Calculated properties

## half-Heusler BiIrHf
N12 results
lowest optical phonon frequency at Γ (imaginary shown as negative): 143.5 cm^-1

## Ta2SrBa3O9 (P-3m1)
r2SCAN meta-GGA results
lowest optical phonon frequency at Γ (imaginary shown as negative): -88.58 cm^-1
mean electronic dielectric constant ε_∞: 4.096
static refractive index n(0) averaged over directions: 2.024
linear birefringence (e-ray index minus o-ray index): -0.055

## Ga2Fe2YC (P4/mmm)
HSE06 hybrid DFT results
lowest optical phonon frequency at Γ (imaginary shown as negative): 130.9 cm^-1

## stannite SnHgCu2S4
DFT (PBEsol) results
lowest optical phonon frequency at Γ (imaginary shown as negative): 45.14 cm^-1

## Zr2AuZn (P4/mmm)
PET-OMat-S (machine-learned potential) results
lowest optical phonon frequency at Γ (imaginary shown as negative): 84.70 cm^-1

## LiLaNI (R3m)
PET-OMAD-S+D3(BJ) (machine-learned potential) results
lowest optical phonon frequency at Γ (imaginary shown as negative): 35.45 cm^-1

## Sn2Rh (I4/mcm), +1% biaxial strain in the (001) plane
r2SCAN meta-GGA results
lowest optical phonon frequency at Γ (imaginary shown as negative): 78.52 cm^-1

## PbCdCu2S2Se2 (C2), +2.4% shear strain between [010] and [100]
DFT (PBEsol) results
lowest optical phonon frequency at Γ (imaginary shown as negative): 52.23 cm^-1

## ZnAuTi (P4mm)
DFT (PBEsol) results
lowest optical phonon frequency at Γ (imaginary shown as negative): 65.28 cm^-1

## CsScS2O8 (P-3m1)
DFT-LDA results
lowest optical phonon frequency at Γ (imaginary shown as negative): -74.71 cm^-1
mean electronic dielectric constant ε_∞: 2.733
static refractive index n(0) averaged over directions: 1.653
linear birefringence (e-ray index minus o-ray index): -0.043
experiment: CsScS2O8 (trigonal, anhydrous alum type, P321): refractive index = 1.563 (single crystal, at 589 nm, along c)

## tau-manganese aluminum (P4/mmm)
HISS results
remark: doubtful
lowest optical phonon frequency at Γ (imaginary shown as negative): 221.3 cm^-1

## NbRh2 (Cmcm)
DFT (PBEsol) results
lowest optical phonon frequency at Γ (imaginary shown as negative): 92.26 cm^-1